We ran LAK on r2SCAN geometries on an O atom (bonded to 2 Ga and 1 Zn; 2.65 Å from the defect) at an O vacancy (charge 0; the missing O was bonded to 2 Ga and 1 Zn; nearest metals Ga at 1.6 Å, Ga at 1.7 Å, Zn at 2.6 Å, Ga at 3.3 Å and Zn at 3.5 Å) in low-density amorphous structure of InGaZnO₄ at 5.24 grams per cubic centimetre (remark: such values missed their lab check; a learned potential made the glass; the sign means little, as η is near 1) and found that its electric quadrupole coupling constant C_Q of the O-17 nucleus is -4.04 MHz.